DFT results

r²SCAN predicts that diffusion of interstitial chromium in CTa (Fm-3m) has a Bader charge of Cr (at the transition state) of 0.64 e, a magnetic moment of Cr (at the transition state) of 0 μB, a relaxation volume (at the transition state) of 18.4 Å³, a shortest Cr-C distance (at the transition state) of 1.85 Å and a shortest Cr-Ta distance (at the transition state) of 2.03 Å. transition-state theory on r²SCAN+rVV10 with RPBE's prefactor predicts that the isolated Al adatom on Co(0001) at an A step (square microfacet) (remark: this method missed its lab check on barriers; only a scale, as the barrier is under 3 kT) has a rate per path of hopping on the terrace (25 °C) of 1.8e+11 s⁻¹, a rate per path of hopping on the terrace (100 °C) of 2.9e+11 s⁻¹, a rate per path of hopping on the terrace (250 °C) of 5.1e+11 s⁻¹ and a rate per path of hopping on the terrace (400 °C) of 7e+11 s⁻¹.